Computed values

indium zinc oxide (amorphous, 1 In per 3 Zn), Zn atom (bonded to 3 O; to 4 O without the defect; 1.87 Å from the defect) at an O vacancy (charge 0; the missing O was bonded to 4 Zn; nearest metals Zn at 1.6 Å, Zn at 1.8 Å, Zn at 1.9 Å, Zn at 2.1 Å and Zn at 3.5 Å) / HSE06 on r2SCAN geometries (remark: such values missed their lab check; a learned potential made the glass) / electric quadrupole interaction constant C_Q(⁶⁷Zn): 16.3 MHz
amorphous In-Zn oxide (In:Zn = 2:1), Zn atom (bonded to 5 O; to 4 O without the defect; 3.79 Å from the defect) at interstitial H (charge +1; as a hydroxyl; nearest metals Zn at 2.4 Å, In at 2.6 Å, In at 2.7 Å, In at 2.7 Å and Zn at 3.0 Å) / r2SCAN (remark: not checked against measurements; a learned potential made the glass; includes a lasting rearrangement of the glass; without the cell's charged background, about 0.2 eV higher per unit of positive charge; with the core hole its sign may differ) / Zn 1s binding energy shift in the initial-state approximation, relative to the Zn mean in the pristine film: -0.04 eV / ΔE_B(Zn 1s, initial state) with respect to the same site in the defect-free cell: -0.03 eV
hexagonal La2O3 (P-3m1), Sb on La's site, charge -1, spin 1/2, about Cs symmetry, nucleus: La with 7 O at 2.33 to 2.79 Å, 3.93 Å from the atom with the most spin / DD-PBE0 on HSE06 geometries (remark: this charge is never the stable one) / spin density integrated over the atom's Voronoi cell: 0.004 electrons
slab of Si(110) whose top-layer atoms are each capped with one H, etch step Br2(g) → Br (held as an anion, near the surface but with no covalent bond to it) + Br (on a further Si and its neighbour Si), with the surface's Si-Si parted (the first reaction of Br2 near the Si-Si chain bond of (*Si)(*SiH)2SiBr), A_cell = 1.25 nm² / transition-state theory on RPBE//r2SCAN+rVV10 (remark: r2SCAN+rVV10 missed its lab check on barriers; a lower path may exist; another bond may react more easily) / log10 of the reaction rate per free site in s⁻¹ from the gas phase at 1 Torr and 25 °C: -14.1 / log10 of the reaction rate per free site in s⁻¹ from the gas phase at 1 Torr and 250 °C: -7.1 / log10 of the reaction rate per free site in s⁻¹ from the gas phase at 1 Torr and 600 °C: -3.3
(100) surface of LiF, reaction Li* + F* + THF(g) → Li vacancy + LiF(THF)(g) at a top Li atom (originally bonded to 5 F), 1.18 nm² slab cell / RPBE//r2SCAN+rVV10 (remark: not checked against measurements) / overall reaction energy, normalized per atom removed: 2.52 eV
c-[CCCH2CHCCHCHCH]* + O* → c-[CCCHCHCCHCHCH]* + OH* on Rh(100) / harmonic transition-state theory on optB88-vdW//rev-vdW-DF2 (remark: the same calculation in rev-vdW-DF2 missed its lab check on barriers) / log10 k_fwd (s⁻¹ per site, unit coverages) at 200 °C: 1.5 / log10 k_fwd (s⁻¹ per site, unit coverages) at 300 °C: 3.5 / log10 k_fwd (s⁻¹ per site, unit coverages) at 400 °C: 4.8 / log10 of the reverse rate coefficient in s⁻¹ per surface site at 300 °C, for unit coverages of the reacting species: 4.3
bare C54-TiSi2(001), surface Si atom (bonded to 2 Si and 3 Ti, and to N of the adsorbate; 0.1 Å below the adsorbate-free surface's top heavy atom) beside intact adsorbed NH, coverage 0.64 per nm² / r2SCAN ΔSCF on r2SCAN+rVV10 geometries (remark: its lab check passed, but had no case like this; the thin slab distorts; the surface is metastable, as it has a lower form) / binding energy of the Si 2p3/2 photoemission line (zero at the Fermi level, calibrated using one measured line): 99.77 eV / Si 2p3/2 core-level shift with respect to the substrate line: 0.80 eV / initial-state part of BE(Si 2p3/2) − BE(substrate Si 2p3/2): 0.76 eV / final-state (screening) contribution to the Si 2p3/2 binding energy shift from the substrate line: 0.04 eV
alpha-quartz silicon dioxide (P3_221), (V_O–Sn_Si) defect complex, charge-state-specific ground-state geometry / r2SCAN (remark: the supercell may bias an open shell's anisotropy; not checked against measurements) / lowest diagonal component of the elastic dipole tensor in its principal axes, for charge state -1 and a Fermi level at the valence band edge (positive if it swells the crystal): -1.5 eV / intermediate principal value of the elastic dipole tensor (positive = expansive) for charge state -1, Fermi level at the VBM: 3.2 eV / largest principal elastic dipole component, q = -1, Fermi level referenced to and set at the VBM (positive sign for lattice dilation): 6.7 eV
hafnium zirconate (HfZrO4) (Pc), (N_O–La_Zr) defect complex, polar ortho. phase, Hf and Zr (001) planes stacked alternately, O site of coordination number 3, net charge +2, C1 defect symmetry / PBEsol at r2SCAN's lattice / ⟨d(N–O)⟩ over 2 O neighbors of the defect N: 1.459 angstrom
NbN (P-6m2), Fe migration by the vacancy mechanism, on Nb's site, paired with a vacancy of Nb, rich limits set by the pure elements or spontaneous vacancies, ignoring other compounds / RPBE on r2SCAN geometries (remark: the same calculation in r2SCAN missed its lab check; diffusion in real samples may be far faster) / activation energy for diffusion including vacancy formation in the niobium-rich limit: 5.24 eV / activation energy for diffusion including vacancy formation in the nitrogen-rich limit: 3.33 eV
hexagonal ruthenium metal (Ru) (P6_3/mmc), chlorine atoms randomly occupying ruthenium lattice sites, c = 3.1/100 per lattice site / LDA on PBEsol geometries / density of states at the Fermi level: 0.82 states/(eV atom)
one Cd adatom on free-standing monolayer 1T-PtSe2 with one Pt vacancy / rev-vdW-DF2 on r2SCAN+rVV10 geometries (remark: the same calculation in r2SCAN+rVV10 missed its lab check; may not be converged) / transition-state energy for penetration relative to the free atom: 0.13 eV / energy of the penetration transition state referenced to the adatom on the pristine sheet: 0.21 eV
bare RuAl(110) surface, O atom (bonded to H and C, and to Ru of the surface) of intact adsorbed phenol, surface concentration Γ = 1.00 nm⁻² / RPBE ΔSCF on r2SCAN+rVV10 geometries (remark: its lab check passed, but had no case like this) / binding energy of the O 1s photoemission line (zero at the Fermi level, calibrated using one measured line): 533.40 eV
Al-Sb bond breaking by acid hydrolysis (H3O⁺, aqueous) in the AlCl2(H2O)-SbH2 cluster model of AlSb, hydrolytic pathway, 1 M etchant, 3 added explicit waters / r2SCAN-D4/SMD//B3LYP-D4 (remark: this method missed its lab check; the change with temperature is unreliable; the metal has fewer neighbors than in many solids, so may react far more easily than its film; the metal may hold too few waters; ωB97M-V's barriers on metals are below measured ones) / log10 of the pseudo-first-order Eyring rate constant per bond in s⁻¹ at 80 °C and 1 mol/L etchant: 6.0 / log10 of the pseudo-first-order Eyring rate constant per bond in s⁻¹ at 160 °C and 1 mol/L etchant: 5.5
fluorinated monoclinic HfO2(001), with 7.6 bridging F per nm², F atom (in C5HF6O2; bonded to C; F-C 1.32 Å; one of 2 alike) of reacted hexafluoroacetylacetone (enol) (split into C5HF6O2 (on Hf) and H (on O)), coverage 0.95 per nm² / PBEsol ΔSCF on r2SCAN+rVV10 geometries (remark: its lab check passed, but had no case like this; one of several forms of this termination; the surface is metastable, as it has a lower form; other products may be lower) / binding energy E_b of the fluorine 1s level with respect to the vacuum level of the surface without adsorbates (calibrated to one measured line): 694.08 eV
one Na atom on free-standing monolayer 1H-MoS2 with two neighbouring empty S columns, where it lands / r2SCAN+rVV10 / closest Na–S distance: 3.08 angstrom
the reaction CH2C(CH2)NC(CH2)N* → CH2C(CH2)N* + CH2CN* on Ni/Si-terminated NiSi(010) (axes b < a < c) / harmonic transition-state theory on rev-vdW-DF2 (remark: this method missed its lab check on barriers; the surface itself rearranges; the barrier may be too low, as DFT didn't follow the whole path) / log10(k_f/s⁻¹) at 200 °C: 7.1 / log10(k_f/s⁻¹) at 300 °C: 8.3 / log10(k_f/s⁻¹) at 400 °C: 9.2
MoSi2 (I4/mmm), Mo vacancy / RPBE + transition-state theory with r2SCAN vibrations (remark: the same calculation in r2SCAN missed its lab check on diffusion in compounds; a lower path may exist; uses lower magnetic states in which it wasn't relaxed; an unusually large prefactor, for which the harmonic approximation is untested) / log10 of the defect diffusion coefficient along the c axis in cm²/s at 300 °C: -58.2
diamond-cubic germanium, (V_Ge–Sb_Ge) defect complex, at the measured lattice, charge -2, spin 1/2, about Cs symmetry, nucleus: Ge with 4 Ge at 2.46 to 2.52 Å, 4.46 Å from the atom with the most spin, mean of 2 alike / PBEsol on HSE06 geometries (remark: probably depends on the cell's size; the isotropic part lacks core polarization) / isotropic ⁷³Ge hyperfine constant: -3.97 MHz / anisotropic ⁷³Ge hyperfine coupling constant b (A∥ = a + 2b): -0.73 MHz
BaZrO3 perovskite with 1 W on Zr sites and 1 barium vacancy per 8 f.u., most favorable arrangement found, cell and ions relaxed, space group R3m, referred to pseudo-cubic axes a ≤ b ≤ c / r2SCAN+rVV10 (remark: not checked against measurements) / a: 4.161 angstrom / unit-cell dimension b: 4.161 angstrom / lattice parameter c: 4.161 angstrom / formula unit volume V_fu: 72.03 Å3 / average M–X–M angle between connected octahedra: 173.9 ° / maximum lattice angle deviation from 90°: 0.1 °
NbCl5(ads) → NbCl4(ads) + Cl(ads) on NbSi2(10-12) (Si termination, H precoverage 9.8 nm⁻²), slab cell with a surface area of 1.53 nm² / harmonic transition-state theory on r2SCAN+rVV10//rev-vdW-DF2 (remark: the same calculation in rev-vdW-DF2 missed its lab check on clean surfaces' barriers; the surface itself rearranges; the layer rearranges into a higher form than its reference, and a lower one may exist; may be too fast, as any rise to the separated fragments isn't counted) / log10(k_f/s⁻¹) at 200 °C: 9.4 / log10(k_f/s⁻¹) at 300 °C: 10.1 / log10(k_f/s⁻¹) at 400 °C: 10.5 / log₁₀ of the reaction probability per gas-surface collision at 300 °C, without blocking by the layer: 0.0
0.5 ML O(3-fold hollow)/Mo(110)-(2×1), C atom (in C12H10Co2O6; bonded to 3 C and Co) of reacted dicobalt hexacarbonyl tert-butylacetylene (rearranged), surface concentration Γ = 0.55 nm⁻² / PBEsol ΔSCF on r2SCAN+rVV10 geometries (remark: not checked against measurements; other products may be lower) / core-level C 1s binding-energy shift (relative to C bonded to 2 C and 2 Co in gaseous CCTBA, after adding the adsorbate-free surface's work function): -0.77 eV
thermal ALD of ScSi on Sc/Si-terminated ScSi(010) (axes c < a < b) from ScCp2Cl, then SiCl4, then H2, doses: 10 Pa for 2 s then 100 Pa for 10 s then 100 Pa for 10 s, with 5 s purges / a mean-field microkinetic model on rev-vdW-DF2 (worse than guessing on published processes) (remark: this model missed its lab check; the model has no silicide that is richer in Si; the model has no sink for the precursor's carbon, so any that stays limits growth; some by-products' volatility is assumed; saturation is unsure, as dense layers rebuild the surface; no growth of ScSi; that may be false, as this functional puts deposition too far uphill) / net areal density of Sc atoms added per cycle at 400 °C: 0.00 atoms/nm²
interstitial H in the near-interface region of a pseudomorphic In0.5Ga0.5As/InP(001) heterostructure, 1.1 Å into the InP from interface 1, bonded to 1 P at charge +1, bonded to 2 In at charge -1, Fermi level at the VBM of In0.5Ga0.5As, against H2 molecules / r2SCAN (remark: one site in one model; not checked against measurements) / defect formation energy E_f for q = 0: 1.60 eV / defect formation energy E_f for q = -1: 1.88 eV
bare (0001) surface of α-Al2O3, surface Al atom (bonded to 3 O, and to N of the adsorbate; 0.5 Å above the adsorbate-free surface's top heavy atom) beside the adsorbed product of the step SiH3* → SiH2* + H* (earlier: SiH3(NiPr2) dissociates at its bond to NiPr2), surface concentration Γ = 0.73 nm⁻² / r2SCAN ΔSCF on r2SCAN+rVV10 geometries (remark: its lab check passed, but had no case like this; the product may have lower forms) / Al 2p3/2 core-level shift with respect to the substrate line: -0.34 eV / initial-state part of BE(Al 2p3/2) − BE(substrate Al 2p3/2): -0.51 eV / final-state (screening) contribution to the Al 2p3/2 binding energy shift from the substrate line: 0.17 eV
(110) surface of MgF2, reaction Mg* + F* + NH3(g) → Mg(NH2)* + HF(g) at a top Mg atom (originally bonded to 5 F), 1.58 nm² slab cell / r2SCAN+rVV10 (remark: not checked against measurements; a state may be metastable) / reaction energy for uptake of the ligand: 1.84 eV
orthorhombic iridium monosilicide (IrSi) (Pnma), Sb_Ir defect, Δμ_i ≤ 0 and vacancy E_f ≥ 0 as the only bounds on the rich limits, no limits from other compounds / RPBE on r2SCAN geometries (remark: not checked against measurements) / solution energy of Sb under Ir-rich conditions, relative to bulk Sb: 2.92 eV / solution energy of Sb under Si-rich conditions, relative to bulk Sb: 1.59 eV
CH3CCHCCH2* → CH2CCHC* + CH3* on Co/Si-terminated CoSi2(110) / rev-vdW-DF2 (remark: this method missed its lab check) / activation energy (E_a) relative to the adsorbed reactant state: 1.66 eV
borosilicate glass (Si30B8O72 model, Si:B = 15:4), reaction Si-O + H2 → Si-H + H-O of one molecule with one Si-O bond, single typical site: bond length 1.63 Å, Si under attack with 4 O neighbors, departing O with 2 Si neighbors and a bond angle of 124° / r2SCAN+rVV10 (remark: the glass is a bond-switching model) / calculated band gap at Γ of the host cell before the molecule is added: 6.21 eV / calculated zone-centre energy gap of the cell before the neighbouring molecule reacts: 6.25 eV / calculated supercell bandgap at the Γ point in the transition state: 5.33 eV / calculated HOMO–LUMO gap of the product cell at Γ: 6.16 eV
zircon (ZrSiO4), Ru_i defect, using elemental reference phases for the atomic chemical potentials / r2SCAN with HSE06 band edges (remark: a lower state may be missing; not checked against measurements) / defect formation energy E^f for a mid-gap Fermi level: 4.83 eV / most stable charge state with the Fermi level at midgap: 2 e
ZrO2:(Sr,Mo) in the polar Pca2₁ phase, on 3.12% and 3.12% of cation sites respectively, stress-free cell, one SQS of composition Zr30SrMoO64, uniform +P to -P reversal, polar ↔ spacer layers / LDA (remark: the same calculation in r2SCAN+rVV10 missed its lab check; real films switch at far lower fields) / forward-switching intrinsic E_c, from the steepest gradient of the energy–polarization path: 8.3 MV/cm / ideal coercive field from the steepest point of the switching energy profile, backward: 8.0 MV/cm
single Ca atom on freestanding 1T-TiS2 monolayer with one S vacancy in the top S layer / rev-vdW-DF2 on r2SCAN+rVV10 geometries (remark: the same calculation in r2SCAN+rVV10 missed its lab check) / E_b at the lowest-energy site, relative to the free atom (positive = bound): 4.31 eV / transition-state energy for penetration relative to the free atom: -1.81 eV / energy at the most stable site relative to an adatom on the pristine sheet: 0.30 eV / energy of the penetration transition state referenced to the adatom on the pristine sheet: 2.79 eV